DFT results

Eu₂Pt₃Sn₅ (#36) was studied in r2SCAN meta-GGA, where its energy of formation equals -0.81 eV per atom.
La2RhTe (P21/m) was studied in r²SCAN+rVV10, where its energy of formation equals -1.25 eV per atom.
RbNaBeI4 (P21/m) was studied in r²SCAN+rVV10, where its energy of formation equals -1.19 eV per atom.
CaSeO₄ (calcium selenate) (#181) was studied in r2SCAN meta-GGA, where its energy of formation equals -1.79 eV per atom. In the lab, CaSeO4 (phase not stated) shows a formation enthalpy of -265.25 kcal/mol (298 K).
YAgSnS₃ (#12) was studied in r2SCAN meta-GGA, where its energy of formation equals -1.12 eV per atom.
Within r2SCAN meta-GGA, BaMgCu (I4/mmm) is found to have an energy of formation of 0.00 eV per atom.
Within r²SCAN+rVV10, Tl₂SrUSe₄ (#10) is found to have an energy of formation of -1.35 eV per atom.
Within r2SCAN meta-GGA, LaNi4Al8 (I4/mmm) is found to have an energy of formation of -0.57 eV per atom.
Within r2SCAN meta-GGA, TaNiPd₆ (#139) is found to have an energy of formation of -0.30 eV per atom.
Ba₂CaCu₃O₆ (#123) was studied in r²SCAN+U, where its energy of formation equals -1.92 eV per atom.
Within r2SCAN meta-GGA, Si (elemental silicon) (#11) is found to have an energy of formation of 0.04 eV per atom.
Within r2SCAN meta-GGA, Sr2PdPtSn4 (Amm2) is found to have an energy of formation of -0.74 eV per atom.
LiInAlBr₅ (#15) was studied in r²SCAN+rVV10, where its energy of formation equals -1.24 eV per atom.
C₁₆H₁₆Br₂O₄S₂ (#15) was studied in r²SCAN+rVV10, where its energy of formation equals -0.15 eV per atom.
Rb₂CePu₂S₆ (#12) was studied in r²SCAN+rVV10, where its energy of formation equals -1.98 eV per atom.
ScZr₂Zn₂ (#127) was studied in r2SCAN meta-GGA, where its energy of formation equals -0.22 eV per atom.